DFT results

## monoclinic InVO4 (C2/m)
hybrid DFT (HSE06) results
theoretical smallest direct gap: 4.66 eV
theoretical E_gap with SO coupling: 4.53 eV

## Cu8In7SbSe8S8 (C2, no. 5)
r2SCANh results
formation energy per atom: -0.6 eV atom⁻¹

## ScIn7Si8O28 (C2, no. 5), (11-2) facet
DFT (r2SCAN) results
surface energy σ: 1.4 J/m2

## Pt6ZnIn (P4/mmm), (113) surface
DFT (r2SCAN) results
work function φ: 5.0 eV

## brannerite-type thorium titanate
DFT (r2SCAN) results
shear modulus G: 69 GPa
Young's modulus: 182 GPa

## titanium tritelluride (P21/m, no. 11)
r2SCAN+D4 results
particle elongation (Gibbs–Wulff construction): 2.4
degree of flatness of the equilibrium particle shape: 1.14
fractional area of the dominant set of symmetry-equivalent faces on the Wulff polyhedron: 31 %
Wulff-shape surface energy Σγ_hkl A_hkl/ΣA_hkl: 0.24 J/m2
formation energy at a particle size of 5 nm: -0.520 eV atom⁻¹
sphericity of the Wulff shape: 0.83

## Fe5Ni4 (I4/mmm, no. 139)
DFT (r2SCAN) results
bulk modulus: 192 GPa

## ZrGeTe3 (Pnma), (001) surface
the study of adsorption in HSE06+D4 (starting from r2SCAN+rVV10's structures) results
CO adsorption energy (HSE06+D4): -0.22 eV

## SrBi2O6 (P-31m)
HSEsol results
theoretical smallest direct gap: 3.14 eV
density: 7.16 g/cm³
formation energy with respect to competing phases: 26 meV/atom

## Ba8La15ScO32 (R-3m, no. 166)
hybrid DFT (HSE06) results
density: 5.53 g/cm³
formation energy with respect to competing phases: 17 meV/atom

## dihafnium nitride (P42/mnm, no. 136), (111) facet
DFT (r2SCAN) results
work function φ: 4.1 eV

## InGa2As3 (Cc), Fe on Ga's site
the study of a defect (r2SCAN+rVV10, against HSE06's band edges) results
E_f(defect) at EF = (EV + EC)/2 for the most favorable chemical potentials: 0.97 eV
mid-gap defect formation energy minimised over sites and allowed chemical potentials: 0.97 eV

## MgHgSi2As4 (I-42m, no. 121)
r2SCAN+rVV10 results
bulk modulus: 69 GPa

## SrTe3O8 (P42/m, no. 84)
DFT (r2SCAN) results
net magnetic moment μ: 0.0 μ_B/atom

## cubic nickel diphosphide
DFT (r2SCAN) results
bulk modulus: 157 GPa

## Fe7Sc(PO4)8 (P1, no. 1)
r2SCAN+U results
shear modulus G: 12 GPa
Young's modulus: 21 GPa

## Y3C (P-3m1, no. 164)
rev-vdW-DF2 results
net magnetic moment μ: 0.0 μ_B/atom

## CsHgSbSe3 (Cmc21, no. 36)
HSEsol results
mean atomic volume: 31 Å³/atom

## ZnSc6S4 (C2/m, no. 12)
DFT (r2SCAN) results
shear modulus G: 49 GPa
Young's modulus: 123 GPa

## Li7Mg6 (R-3m, no. 166), (11-20) facet
DFT (r2SCAN) results
remark: on (11−20), next to Li and Mg
dissociative chemisorption energy of H2 with fragments on neighbouring sites at the r²SCAN level: -1.15 eV

## Na2Ni3O5 (C2/m, no. 12)
r2SCAN+U+rVV10 results
shear modulus G: 80 GPa
Young's modulus: 200 GPa

## Nb3Co2Si (Fd-3m, no. 227)
DFT (r2SCAN) results
formation energy per atom: -0.3 eV atom⁻¹

## Ru2VIn (Fm-3m, no. 225), (110) facet
DFT (r2SCAN) results
work function φ: 4.5 eV

## Co8AlO4(PO4)3F4 (P1, no. 1)
r2SCAN+U results
net magnetic moment μ: 0.0 μ_B/atom